Computed values

r2SCAN meta-GGA run on tetragonal (P42/nmc) Hf0.5Zr0.5O2 with Ge on 6.25% of the cation sites, clamped to the polar phase's (001) plane at -1% biaxial strain, in its own lowest orientation, one quasi-random Hf15Zr15Ge2O64 cell (remark: the same calculation in r2SCAN+rVV10 missed its lab check; the tetragonal cell is distorted, and is tetragonal only on average) finished: mean static relative permittivity at constant strain = 37.6, out-of-plane static dielectric constant (constant strain, c axis in plane) = 44.2, smallest eigenvalue of the static ε_r tensor at zero strain change = 18.3, intermediate principal static dielectric constant at constant strain = 43.3, maximum principal static dielectric constant, strain-clamped = 51.1
DFT (PBEsol) run on HfO2 (polar orthorhombic Pca2₁) doped with Ga on 18.8% of the cation sublattice and charge-balanced by vacancies on 4.69% of O sites, 0 GPa, Hf26Ga6O61 quasirandom supercell, single configuration finished: mean static relative permittivity at constant strain = 22.6, ε_11^S (static, a = long axis) = 20.7, ε_22^S (static) = 24.0, ε_c at fixed strain (static, polar axis) = 23.0
DFT (PBEsol) run on ZrO2, polar orthorhombic Pca21 structure, O sublattice 1.56% vacant with no charge compensation, no applied stress or strain, modeled with a Zr32O63 cell (remark: not checked against measurements) finished: mean static relative permittivity at constant strain = 26.3, mean optical dielectric constant = 5.79, ε_11^S (static, a = long axis) = 22.8, ε_22^S (static) = 28.7, ε_c at fixed strain (static, polar axis) = 27.4
r2SCAN meta-GGA run on tetragonal (P42/nmc) Hf0.5Zr0.5O2 with Al on 6.25% of the cation sites and Ta on 6.25% of the cation sites, clamped to the polar phase's (001) plane at +2% biaxial strain, in its own lowest orientation, one quasi-random Hf14Zr14Al2Ta2O64 cell (remark: the same calculation in r2SCAN+rVV10 missed its lab check; the tetragonal cell is distorted, and is tetragonal only on average) finished: mean static relative permittivity at constant strain = 24.5, out-of-plane static dielectric constant (constant strain, c axis in plane) = 28.4, smallest eigenvalue of the static ε_r tensor at zero strain change = 17.2, intermediate principal static dielectric constant at constant strain = 25.0, maximum principal static dielectric constant, strain-clamped = 31.4
r2SCAN+rVV10 run on o-ZrO2 (Pca2₁, polar), (011) growth plane, -2% biaxial strain (remark: not checked against measurements) finished: mean static relative permittivity at constant strain = 24.0, out-of-plane static relative permittivity of the film, strain-clamped = 25.9, mean optical dielectric constant = 5.07, ε_11^S (static, a = long axis) = 20.1, ε_22^S (static) = 25.7, ε_c at fixed strain (static, polar axis) = 26.1
DFT-LDA run on (110)-oriented TiO2/SnO2 superlattice in the rutile structure, P2/m, 2:1 cation planes per period, zero-stress geometry, ideal rutile frame with a ≤ b, monodomain, fixed strain, 0 K (remark: the same calculation in r2SCAN+rVV10 missed its lab check; the rutile cell can't hold a distortion that may lower it; undoped rutile TiO2 comes out much too soft) finished: isotropic average of the static dielectric tensor = 161, out-of-plane static dielectric constant = 34.2, static k-value in the a direction = 31.5, static dielectric constant along b = 29.7, static permittivity ε_c = 420
DFT-LDA run on HfO2 (polar orthorhombic Pca2₁) doped with Ca on 6.25% of the cation sublattice and charge-balanced by vacancies on 3.12% of O sites, (111) film, equibiaxial strain +2%, one SQS realization, cell contents Hf30Ca2O62 (remark: not checked against measurements) finished: mean static relative permittivity at constant strain = 24.3, out-of-plane static relative permittivity of the film, strain-clamped = 25.5, mean optical dielectric constant = 5.01, ε_11^S (static, a = long axis) = 21.5, ε_22^S (static) = 25.4, ε_c at fixed strain (static, polar axis) = 26.1
r2SCAN+rVV10 with PBEsol's Born charges and ε∞ run on anatase cell of 16 TiO2 units in which bismuth replaces 2 of the titanium atoms and 1 oxygen atom is missing, most stable of the configurations tested, unstressed P-1 structure, axes as in ideal anatase with a ≤ b, single-domain constant-strain values at 0 K (remark: this method missed its lab check; the anatase cell is partly reconstructed) finished: isotropic average of the static dielectric tensor = 37.9, static k-value in the a direction = 35.9, static dielectric constant along b = 45.8, static permittivity ε_c = 32.0
HSE06 hybrid DFT run on Al-P co-doped m-HfO2 (P21/c), 6.25 cat% Al and 6.25 cat% P, 0 GPa, Hf28Al2P2O64 quasirandom supercell, single configuration finished: mean static relative permittivity at constant strain = 16.6, smallest eigenvalue of the static ε_r tensor at zero strain change = 14.3, intermediate principal static dielectric constant at constant strain = 16.4, maximum principal static dielectric constant, strain-clamped = 19.2
HSE06 hybrid DFT run on In-Ta co-doped m-Hf0.5Zr0.5O2 (P21/c), 3.12 cat% In and 3.12 cat% Ta, 0 GPa, Hf15Zr15InTaO64 quasirandom supercell, single configuration finished: mean static relative permittivity at constant strain = 18.3, smallest eigenvalue of the static ε_r tensor at zero strain change = 15.4, intermediate principal static dielectric constant at constant strain = 18.9, maximum principal static dielectric constant, strain-clamped = 20.7
DFT-LDA run on ZrO2 (polar orthorhombic Pca2₁) doped with Ba on 3.12% of the cation sublattice and charge-balanced by vacancies on 1.56% of O sites, (111) film, equibiaxial strain 0%, one SQS realization, cell contents Zr31BaO63 (remark: not checked against measurements) finished: mean static relative permittivity at constant strain = 24.8, out-of-plane static relative permittivity of the film, strain-clamped = 25.0, mean optical dielectric constant = 5.47, ε_11^S (static, a = long axis) = 21.6, ε_22^S (static) = 26.2, ε_c at fixed strain (static, polar axis) = 26.7
r2SCAN meta-GGA run on P42/nmc tetragonal HfO2, Ca on 3.12% of cation sites, compensating O vacancies on 1.56% of O sites, 0 GPa, Hf31CaO63 quasirandom supercell, single configuration (remark: the same calculation in r2SCAN+rVV10 missed its lab check; the tetragonal cell is distorted, and is tetragonal only on average; linear only in small fields; functionals disagree widely; the atoms moved further after the cell was relaxed, which leaves some stress) finished: mean static relative permittivity at constant strain = 34.6, smallest eigenvalue of the static ε_r tensor at zero strain change = 19.3, intermediate principal static dielectric constant at constant strain = 36.3, maximum principal static dielectric constant, strain-clamped = 48.3
r2SCAN+rVV10 with PBEsol's Born charges and ε∞ run on Sr4Ti3O10 (Ruddlesden-Popper), (001) film at -1% biaxial strain, space group Cmce, the ideal Ruddlesden-Popper cell's axes a ≤ b, single domain at 0 K and fixed strain (remark: this method missed its lab check) finished: isotropic average of the static dielectric tensor = 92.6, total (electronic + ionic) out-of-plane dielectric constant = 42.8, static k-value in the a direction = 118, static dielectric constant along b = 118, static permittivity ε_c = 42.8
DFT-LDA run on magnesium-doped anatase TiO2 (16 f.u. cell, 1 Ti → Mg, 1 additional Mg inserted interstitially), lowest arrangement found, stress-free, space group Pmm2, the ideal anatase cell's axes a ≤ b, single domain at 0 K and fixed strain (remark: the same calculation in r2SCAN+rVV10 missed its lab check; the cell is polar, so this may be a frozen ferroelectric's response) finished: isotropic average of the static dielectric tensor = 52.7, static k-value in the a direction = 71.4, static dielectric constant along b = 62.3, static permittivity ε_c = 24.2
r2SCAN meta-GGA run on P42/nmc tetragonal HfO2, Sc on 6.25% of cation sites, compensating O vacancies on 1.56% of O sites, epitaxially strained to the (111) plane of the polar phase at +3% biaxial strain, in its own lowest-energy orientation, single Hf30Sc2O63 SQS (remark: the same calculation in r2SCAN+rVV10 missed its lab check; the tetragonal cell is distorted, and is tetragonal only on average) finished: mean static relative permittivity at constant strain = 27.5, out-of-plane static permittivity at fixed strain, fourfold axis about 55° from the film normal = 22.3, smallest eigenvalue of the static ε_r tensor at zero strain change = 18.0, intermediate principal static dielectric constant at constant strain = 24.4, maximum principal static dielectric constant, strain-clamped = 40.1
r2SCAN meta-GGA run on HfO2 (polar orthorhombic Pca2₁) doped with In on 6.25% of the cation sublattice and charge-balanced by vacancies on 1.56% of O sites, (001) film, equibiaxial strain 0%, one SQS realization, cell contents Hf30In2O63 (remark: not checked against measurements) finished: mean static relative permittivity at constant strain = 21.2, out-of-plane static relative permittivity of the film, strain-clamped = 22.2, mean optical dielectric constant = 4.67, ε_11^S (static, a = long axis) = 18.8, ε_22^S (static) = 22.8, ε_c at fixed strain (static, polar axis) = 22.2
r2SCAN meta-GGA run on P42/nmc tetragonal Hf0.5Zr0.5O2, Fe on 12.5% of cation sites, compensating O vacancies on 3.12% of O sites, 0 GPa, Hf14Zr14Fe4O62 quasirandom supercell, single configuration (remark: the same calculation in r2SCAN+rVV10 missed its lab check; the tetragonal cell is distorted, and is tetragonal only on average) finished: mean static relative permittivity at constant strain = 27.5, smallest eigenvalue of the static ε_r tensor at zero strain change = 23.4, intermediate principal static dielectric constant at constant strain = 29.4, maximum principal static dielectric constant, strain-clamped = 29.8
r2SCAN meta-GGA run on monoclinic Hf0.25Zr0.75O2 (P21/c) missing 1.56% of its O atoms, with the resulting vacancies uncompensated, 0 GPa, Zr24Hf8O63 quasirandom supercell, single configuration (remark: not checked against measurements) finished: mean static relative permittivity at constant strain = 19.4, mean optical dielectric constant = 4.96, smallest eigenvalue of the static ε_r tensor at zero strain change = 15.9, intermediate principal static dielectric constant at constant strain = 20.3, maximum principal static dielectric constant, strain-clamped = 22.1
DFT-LDA run on Y-Ta co-doped m-ZrO2 (P21/c), 12.5 cat% Y and 12.5 cat% Ta, 0 GPa, Zr24Y4Ta4O64 quasirandom supercell, single configuration finished: mean static relative permittivity at constant strain = 20.0, smallest eigenvalue of the static ε_r tensor at zero strain change = 16.1, intermediate principal static dielectric constant at constant strain = 20.9, maximum principal static dielectric constant, strain-clamped = 23.0
r2SCAN+rVV10 run on m-Hf0.5Zr0.5O2 (P21/c), epitaxially strained to the (011) plane of the polar phase at +2% biaxial strain, in its own lowest-energy orientation, single Hf16Zr16O64 SQS (remark: not checked against measurements) finished: mean static relative permittivity at constant strain = 20.7, static permittivity normal to the film (at fixed strain, with its long axis at about 45° to the film's normal, its twofold axis in the film's plane and the normal within its obtuse angle) = 22.3, mean optical dielectric constant = 4.95, smallest eigenvalue of the static ε_r tensor at zero strain change = 18.5, intermediate principal static dielectric constant at constant strain = 21.2, maximum principal static dielectric constant, strain-clamped = 22.4
r2SCAN+rVV10 run on dual cation-doped m-HfO2 (P21/c) with Y on 12.5% and Si on 6.25% of cation sites and charge-compensating vacancies on 3.12% of O sites, 0 GPa, Hf26Y4Si2O62 quasirandom supercell, single configuration finished: mean static relative permittivity at constant strain = 16.3, smallest eigenvalue of the static ε_r tensor at zero strain change = 14.3, intermediate principal static dielectric constant at constant strain = 16.9, maximum principal static dielectric constant, strain-clamped = 17.8
DFT (PBEsol) run on tetragonal (P42/nmc) Hf0.5Zr0.5O2 with In on 12.5% of the cation sites and compensating vacancies on 3.12% of the O sites, stress-free, one quasi-random Hf14Zr14In4O62 cell (remark: the same calculation in r2SCAN+rVV10 missed its lab check; the cell is held, and may deform if free; linear only in small fields; functionals disagree widely) finished: mean static relative permittivity at constant strain = 60.2, smallest eigenvalue of the static ε_r tensor at zero strain change = 21.6, intermediate principal static dielectric constant at constant strain = 70.8, maximum principal static dielectric constant, strain-clamped = 88.4
DFT-LDA run on monoclinic (P21/c) ZrO2 with Sc on 6.25% of the cation sites and compensating vacancies on 1.56% of the O sites, clamped to the polar phase's (001) plane at +1% biaxial strain, in its own lowest orientation, one quasi-random Zr30Sc2O63 cell (remark: not checked against measurements) finished: mean static relative permittivity at constant strain = 19.7, static permittivity normal to the film at fixed strain, with its long axis along the film's normal and its twofold axis in the film's plane = 16.4, mean optical dielectric constant = 5.26, smallest eigenvalue of the static ε_r tensor at zero strain change = 16.2, intermediate principal static dielectric constant at constant strain = 21.0, maximum principal static dielectric constant, strain-clamped = 21.8
DFT-LDA run on ZrO2:Ga (12.5 cat%) in the monoclinic P21/c phase with compensating V_O on 3.12% of sites, epitaxially strained to the (001) plane of the polar phase at +2% biaxial strain, in its own lowest-energy orientation, single Zr28Ga4O62 SQS (remark: not checked against measurements) finished: mean static relative permittivity at constant strain = 19.7, static relative permittivity perpendicular to the film, strain fixed, long and twofold axes in-plane = 21.9, mean optical dielectric constant = 5.17, smallest eigenvalue of the static ε_r tensor at zero strain change = 16.7, intermediate principal static dielectric constant at constant strain = 20.2, maximum principal static dielectric constant, strain-clamped = 22.0
DFT-LDA run on P42/nmc tetragonal Hf0.5Zr0.5O2, Yb on 18.8% of cation sites, compensating O vacancies on 4.69% of O sites, 0 GPa, Hf13Zr13Yb6O61 quasirandom supercell, single configuration (remark: the same calculation in r2SCAN+rVV10 missed its lab check; nearer to cubic than to tetragonal) finished: mean static relative permittivity at constant strain = 30.5, smallest eigenvalue of the static ε_r tensor at zero strain change = 27.7, intermediate principal static dielectric constant at constant strain = 28.3, maximum principal static dielectric constant, strain-clamped = 35.4
HSE06 hybrid DFT run on tetragonal (P42/nmc) ZrO2 co-doped with Y on 12.5% and Ge on 6.25% of the cation sites, with compensating vacancies on 3.12% of the O sites, 0 GPa, Zr26Y4Ge2O62 quasirandom supercell, single configuration (remark: the same calculation in r2SCAN+rVV10 missed its lab check; the tetragonal cell is distorted, and is tetragonal only on average) finished: mean static relative permittivity at constant strain = 32.6, smallest eigenvalue of the static ε_r tensor at zero strain change = 27.6, intermediate principal static dielectric constant at constant strain = 34.5, maximum principal static dielectric constant, strain-clamped = 35.7
DFT-LDA run on HfO2:Y (6.25 cat%) in the monoclinic P21/c phase with compensating V_O on 1.56% of sites, 0 GPa, Hf30Y2O63 quasirandom supercell, single configuration finished: mean static relative permittivity at constant strain = 17.3, smallest eigenvalue of the static ε_r tensor at zero strain change = 14.3, intermediate principal static dielectric constant at constant strain = 17.9, maximum principal static dielectric constant, strain-clamped = 19.5
r2SCAN+rVV10 run on ZrO2 (polar orthorhombic Pca2₁) doped with Mg on 3.12% of the cation sublattice and charge-balanced by vacancies on 1.56% of O sites, (001) film, equibiaxial strain +1%, one SQS realization, cell contents Zr31MgO63 (remark: not checked against measurements) finished: mean static relative permittivity at constant strain = 25.9, out-of-plane static relative permittivity of the film, strain-clamped = 28.1, mean optical dielectric constant = 4.97, ε_11^S (static, a = long axis) = 21.6, ε_22^S (static) = 28.0, ε_c at fixed strain (static, polar axis) = 28.1
r2SCAN+rVV10 run on monoclinic (P21/c) HfO2 with Sc on 6.25% of the cation sites and Nb on 6.25% of the cation sites, stress-free, one quasi-random Hf28Sc2Nb2O64 cell finished: mean static relative permittivity at constant strain = 18.2, smallest eigenvalue of the static ε_r tensor at zero strain change = 14.7, intermediate principal static dielectric constant at constant strain = 19.2, maximum principal static dielectric constant, strain-clamped = 20.8
r2SCAN meta-GGA run on ZrO2 (polar orthorhombic Pca2₁) doped with Be on 3.12% of the cation sublattice and charge-balanced by vacancies on 1.56% of O sites, 0 GPa, Zr31BeO63 quasirandom supercell, single configuration finished: mean static relative permittivity at constant strain = 27.1, ε_11^S (static, a = long axis) = 22.0, ε_22^S (static) = 28.3, ε_c at fixed strain (static, polar axis) = 31.1
DFT-LDA run on monoclinic (P21/c) Hf0.5Zr0.5O2 with La on 18.8% of the cation sites and compensating vacancies on 4.69% of the O sites, stress-free, one quasi-random Hf13Zr13La6O61 cell (remark: the monoclinic phase is strongly distorted) finished: mean static relative permittivity at constant strain = 20.0, smallest eigenvalue of the static ε_r tensor at zero strain change = 17.6, intermediate principal static dielectric constant at constant strain = 20.0, maximum principal static dielectric constant, strain-clamped = 22.5
r2SCAN+rVV10 run on 6.25 cat.% Sn-doped tetragonal Hf0.5Zr0.5O2 (P42/nmc) with 1.56% uncompensated O vacancies per O site, 0 GPa, Hf15Zr15Sn2O63 quasirandom supercell, single configuration (remark: this method missed its lab check) finished: mean static relative permittivity at constant strain = 56.9, smallest eigenvalue of the static ε_r tensor at zero strain change = 18.9, intermediate principal static dielectric constant at constant strain = 61.5, maximum principal static dielectric constant, strain-clamped = 90.5